NbW3S8 (Pmm2), biaxially strained by +1.2% in the (010) plane / GFN1-xTB (tight binding) / electronic density of states near the Fermi level (within about 0.4 eV): 0.312 states/eV per atom / strain-induced change in total energy: 3.267 meV atom⁻¹ / half-trace of the in-plane stress tensor (compression negative): 2.381 GPa
KTiH3 (Pm-3m) / PBE (remark: not the ground state; doubtful) / electronic density of states near the Fermi level (within about 0.4 eV): 0.701 states/eV per atom
ordered Hf0.5Zr0.5Mo2N3 (P312), biaxially strained by +0.5% in the (0001) plane / PBE / electronic density of states near the Fermi level (within about 0.4 eV): 0.324 states/eV per atom
YCu3Te3 (R-3), lattice parameters set to YCu3Se3 values / LDA / electronic density of states near the Fermi level (within about 0.4 eV): 0.093 states/eV per atom